Simulation summary

cubic GaNi3 (space group Pm-3m)
functional: LDA
DOS near EF (about ±0.2 eV): 0.923 states/eV per atom
Fermi-surface average of vF: 2.399 10⁵ m/s
spin polarization ratio near the Fermi energy: -40.56 %
largest local spin magnetic moment μ_spin: 0.253 Bohr magnetons

PdTaNbSe6, sheet, +1.2% biaxial strain in its plane
functional: PBE
DOS near EF (about ±0.2 eV): 0.143 states/eV per atom
E_strained − E_unstrained: 3.114 meV/atom
mean in-plane 2D stress (positive = tensile): 1.061 N/m

hexagonal ordered W0.5Mo0.5N (space group P6_3/mmc)
functional: PBEsol
DOS near EF (about ±0.2 eV): 0.344 states/eV per atom

bcc Mo
functional: PBEsol
DOS near EF (about ±0.2 eV): 0.612 states/eV per atom
Fermi-surface average of vF: 8.069 10⁵ m/s

cubic In2O (space group Pn-3m)
functional: PBEsol
DOS near EF (about ±0.2 eV): 0.526 states/eV per atom
elastic tensor component C44: -11.79 GPa

CsCl-type AgLi
functional: AM05
DOS near EF (about ±0.2 eV): 0.292 states/eV per atom
elastic tensor component C12: 48.88 GPa

Zr2WTiSi4 (space group Pm), -0.8% uniaxial strain along [100]
functional: vdW-DF-C09
DOS near EF (about ±0.2 eV): 0.544 states/eV per atom

hexagonal O6Sc3Ti (space group P-62m), at the lattice parameters of Y3TiO6
functional: r2SCAN
DOS near EF (about ±0.2 eV): 0.608 states/eV per atom
spin polarization ratio near the Fermi energy: 52.90 %
largest local spin magnetic moment μ_spin: 0.423 Bohr magnetons

monoclinic S4VW (space group Cm), at the lattice parameters of NbWS4
functional: optB86b-vdW
DOS near EF (about ±0.2 eV): 0.480 states/eV per atom

tetragonal GaNi6Si (space group P4/mmm), uniaxially strained by +1% along [110]
functional: r2SCAN
DOS near EF (about ±0.2 eV): 0.894 states/eV per atom

NiAs-type RhTe
functional: r2SCAN
DOS near EF (about ±0.2 eV): 0.595 states/eV per atom

cubic AlCuPt (space group F-43m)
functional: r2SCAN+rVV10
DOS near EF (about ±0.2 eV): 0.386 states/eV per atom
Fermi-surface average of vF: 9.373 10⁵ m/s

RuRh2CoAl4 (space group P4mm), -1.5% biaxial strain in the (001) plane
functional: PBE
DOS near EF (about ±0.2 eV): 0.296 states/eV per atom
E_strained − E_unstrained: 6.357 meV/atom
avg. in-plane stress (+ = tension): -5.568 GPa

tetragonal Pt2Si, (001) biaxial strain, ε∥ = +1%, ε⊥ = 0
functional: PBEsol
DOS near EF (about ±0.2 eV): 0.266 states/eV per atom
Fermi-surface average of vF: 9.953 10⁵ m/s
E_strained − E_unstrained: 4.989 meV/atom
avg. in-plane stress (+ = tension): 5.130 GPa

GaRu2Al (space group Fm-3m), on the lattice of GaNi2Al
functional: PBEsol
DOS near EF (about ±0.2 eV): 0.693 states/eV per atom
Fermi-surface average of vF: 5.736 10⁵ m/s
Hill shear modulus: 164.0 GPa
aggregate Young's modulus Y (VRH): 429.4 GPa
elastic tensor component C11: 531.6 GPa
elastic tensor component C12: 297.2 GPa

tetragonal CGe3 (space group P-4m2)
functional: optB86b-vdW
DOS near EF (about ±0.2 eV): 0.122 states/eV per atom